Computed values

| formula | space group | system | theory | remark | result |
|---|---|---|---|---|---|
| O(2×2)/Ru(0001) (θ = 0.25 ML, hcp hollow) | - | reaction N2H4 → NHNH2* + H* (dissociative adsorption), 1.01 nm² surface cell | rev-vdW-DF2//r2SCAN+rVV10 | not checked against measurements | adsorption energy before reaction, E(adsorbed) − E(separated) -1.66 eV; energy of the product relative to the separated reactants -1.26 eV; reaction energy ΔE, separated reactants → product, at the most favorable site found -2.09 eV |
| amorphous SiO2 of low density | - | one NH3 molecule, at one cell's bottleneck, in a ring of 9 Si and 9 O atoms, centred 2.58 Å from the nearest atom of the undisturbed glass, closest contact H to O 2.24 Å | r2SCAN+rVV10 | not checked against measurements; the glass is a bond-switching model | permeation energy barrier ΔE_perm (top of the easiest pathway through the glass, with the free gas as zero) -0.17 eV; diffusion energy barrier ΔE_diff (top of the easiest pathway through the glass, with the lowest-energy site as zero) 0.65 eV; zero-point contribution to the permeation barrier 0.07 eV |
| SiCl2I2 adspecies on the Si-terminated (011) surface of PtSi (cell axes b < a < c) | - | - | rev-vdW-DF2 | this method missed its lab check; a pose with a barely broken bond is lower; some starts fell apart, so it may be short-lived | energy of adsorption (negative = exothermic) -0.59 eV; E_f (vs. HCl(g), SiH4(g), HI(g), H2(g)) -3.45 eV |
| amorphous In-Ga oxide (In:Ga = 2:1) | - | Ga atom (neighbours O at 1.81, 1.86 and 1.87 Å; nearest metal Ga at 3.12 Å; 1.83 Å from the defect) with the most spin in its sphere at an O vacancy (charge +1; the missing O was bonded to 2 In and 1 Ga; nearest metals Ga at 1.8 Å, In at 2.2 Å, In at 2.6 Å, In at 3.2 Å and In at 3.4 Å) | HSE06 on r2SCAN geometries | a learned potential made the glass; it may ionize in a larger cell; this form is never the stable one in HSE06 | spin-up minus spin-down s-electron count in the atomic PAW sphere 0.071 electrons; n_p↑ − n_p↓ within the atomic PAW sphere 0.084 electrons; spin-up minus spin-down d occupation in the atom's PAW sphere 0.014 electrons |
| the reaction SiI2OCH3* → CH3O* + SiI2* on Si-terminated NbSi2(10-12) | - | - | harmonic transition-state theory on rev-vdW-DF2 | this method missed its lab check on barriers; the surface itself rearranges | log10 k_b (s⁻¹ per site, unit coverages) at 300 °C 8.4 |
| the gas-phase dissociation GeH3(NEtMe) → GeH2(NEtMe) + H | - | - | ωB97M-V//ωB97X-D3(BJ) | not checked against measurements | D_0 3.33 eV |
| Pca2₁ HfO2 with 9.38% Zn on cation sites, compensated by vacancies on 4.69% of O sites | - | zero stress, single Hf29Zn3O61 SQS, single domain, axis 1 ∥ long axis, axis 3 ∥ P (fluorite reference) | r2SCAN+rVV10 | not checked against measurements | elastic constant C11 349 GPa; elastic constant C22 373 GPa; elastic constant C33 373 GPa; elastic constant C23 128 GPa; elastic constant C13 114 GPa; elastic constant C12 142 GPa |
| zinc-blende ZnSe | F-43m | Al on Zn's site | hybrid DFT (HSE06) | this method missed its lab check | most positive stable charge state 1 e; lowest charge state that is stable 0.00 e |
| niobium-doped SnO2 (P42/mnm) with [Nb_Sn] = 8.6×10²⁰ cm⁻³ (3.12% of that sublattice) | - | periodically repeated neutral dopants, lattice constants fixed at the undoped r2SCAN values, no SOC | TASK on r2SCAN geometries | not checked against measurements; dopant states pin the Fermi level, so the carrier count is an estimate | electron–dopant coupling strength (RMS matrix element × cell volume, Δk = 0.66 Å⁻¹, 1.28 eV from the CB edge) 86 eV Å³ |
| Mo(110), with half a layer of O in threefold hollows (2×1) | - | C atom (bonded to H and 2 C; C-C 1.37 to 1.44 Å; one of 2 alike) of intact adsorbed MgCp2, coverage 0.89 per nm² | r2SCAN ΔSCF on r2SCAN+rVV10 geometries | not checked against measurements; partly dissociated, with a bond stretched by over 18% | core-level C 1s binding-energy shift (relative to C bonded to H, 2 C and Mg in gaseous MgCp2, after adding the adsorbate-free surface's work function) -0.88 eV; initial-state part of the C 1s shift (relative to C bonded to H, 2 C and Mg in gaseous MgCp2, after adding the adsorbate-free surface's work function) 1.28 eV; final-state (screening) part of the C 1s shift (relative to C bonded to H, 2 C and Mg in gaseous MgCp2, after adding the adsorbate-free surface's work function) -2.16 eV |
| w-InN with a 180° domain wall on (10-10) | - | IDB* (zigzag) inversion domain wall, biaxial strain -4% normal to the polar axis | r2SCAN+rVV10 | this method missed its lab check; one structure has almost no gap | lattice expansion perpendicular to the wall plane 6 pm |
| structurally rearranged, initially clean (001) face of monoclinic HfO2 that has adsorbed 0.9 HCl molecules per square nanometer | - | 1.05 nm² surface cell | HSE06//r2SCAN+rVV10 | - | change in the vacuum level from the unmodified surface, with potentials aligned deep in the slab -0.30 eV |
| GaInO4Zn | #10 | O(i)-Hf(In) complex, cation-ordered phase, lowest-total-energy configuration at each defect charge | hybrid DFT (HSE06) | the supercell may bias an open shell's anisotropy; not checked against measurements | minimum eigenvalue of the elastic dipole tensor P(q = +2), electron chemical potential at the VBM (positive for a defect that expands the host) 3.7 eV; middle principal elastic dipole moment at charge +2, Fermi level at VBM (sign convention: positive expands the crystal) 11.5 eV; largest eigenvalue of the defect force-dipole tensor at charge +2, with the Fermi level at the valence band edge (positive when the defect expands the lattice) 26.7 eV |
| gaseous SiHCl3 | - | name: trichlorosilane (TCS) | ωB97X-D3(BJ) | - | Hirshfeld atomic charge of Si 0.35 e; Hirshfeld atomic charge of H -0.05 e; Hirshfeld charge q(Cl) per atom -0.10 e |
| Si0.5Ge0.5(100)-2×1 capped with one H per dimer atom | - | etch step H(g) → H (on its neighbour Ge), with the surface's Ge-Ge parted (the first reaction of H• near the Ge-Ge back bond of (*Ge)2(*SiH)GeH), 1.22 nm² surface cell | HSE06-D3(BJ)//r2SCAN+rVV10 with a ωB97M-V cluster correction | not checked against measurements; one random arrangement of the alloy | E(product) − E(separated reactants) -1.00 eV |
| AlCV2 | #194 | H(i), other low-energy H position, 3 Al + 2 V coordination, distance to nearest ideal Al site 1.67 Å | DFT (r2SCAN) | not checked against measurements | relative energy (above r2SCAN's most stable site, which has H next to 3 V and 3 Al and 1 C; without zero-point energy) 0.24 eV |
| H atom elimination from InHF2 upon gas-phase electron capture to leave the InF2⁻ anion | - | - | ωB97M-V//ωB97X-D3(BJ) | not checked against measurements | 0 K thermochemical limit for the reaction -0.23 eV |
| zinc-blende InP | F-43m | C on P's site, charge -1, no free-carrier scattering, 1e20 defects/cm³ | r2SCAN + T-matrix and Boltzmann transport | this method missed its lab check on dopants that give free carriers; the defect's scattering is probably a little low | LTC at 300 K with a 20 nm boundary MFP 4.09 W/(m K); LTC at 300 K with a 100 nm boundary MFP 10.0 W/(m K); LTC at 300 K with a 1000 nm boundary MFP 23.5 W/(m K) |
| α-Al2O3 | R-3c | Pd on Al's site, net spin 1 μB at charge -2 and 0 μB at charge -3 | DFT (r2SCAN) | such barriers missed their lab check, and real ones can be far lower | classical electron-capture energy barrier from the crossing of the configuration-coordinate curves, initial charge -2 0.03 eV; Marcus-theory energy barrier to electron capture, initial charge -2 0.01 eV |
| gas-phase dissociative electron attachment e⁻ + ZrCl4(NHMe2) → ZrCl3(NHMe2)⁻ + Cl | - | - | B2GP-PLYP-D3(BJ)//ωB97X-D3(BJ) | not checked against measurements; a ground state's spin is unsure | 0 K thermochemical limit for the reaction 4.10 eV |
| wurtzite AlN with Er on 25% of the cation sites | - | stress-free, one quasi-random Al36Er12N48 cell | hybrid DFT (HSE06) | not checked against measurements | lattice constant a 3.280 Å; c 5.109 Å |
| hexagonal ZnO (P63mc) with Hf substituting for 2.78% of the Zn atoms (1.2×10²¹ cm⁻³) | - | periodically repeated neutral dopants, lattice constants fixed at the undoped r2SCAN values, no SOC | LAK on r2SCAN geometries | not checked against measurements | electron Fermi energy (E_F − E_c) from the unperturbed host band structure at the same carrier concentration 1.645 eV; electronic density of states at E_F from the undoped band structure, rigidly filled with the same number of conduction electrons 3.1e+21 per eV per cm³ |
| low-k organosilicate glass (SiCOH) with a 1:1 CH3:Si ratio (Si22C22O33H66 supercell) | - | one N2 molecule, site of lowest insertion energy in one supercell, nearest atom of the unperturbed glass 2.39 Å from its center, tightest contact N–H 2.76 Å, thermal motion neglected | r2SCAN+rVV10 | the glass is a bond-switching model | highest harmonic vibrational wavenumber of the guest in the rigid glass 2500 1/cm; 2nd highest harmonic frequency from the guest-only partial Hessian 110 1/cm; 3rd highest harmonic frequency from the guest-only partial Hessian 100 1/cm; rigid-host harmonic frequency ω of guest mode 4 (in descending order of frequency) 90 1/cm; rigid-host harmonic frequency ω of guest mode 5 (in descending order of frequency) 70 1/cm; rigid-host harmonic frequency ω of guest mode 6 (in descending order of frequency) 50 1/cm |
| a-In–Ga–Zn–O with cation ratio In:Ga:Zn = 2:3:1 | - | O atom (bonded to 2 In, 1 Ga and 1 Zn at 1.86 to 2.39 Å), defect-free, melt-quenched sample 1 | LAK on r2SCAN geometries | such values missed their lab check; a learned potential made the glass; the sign means little, as η is near 1 | C_Q(¹⁷O) -2.73 MHz |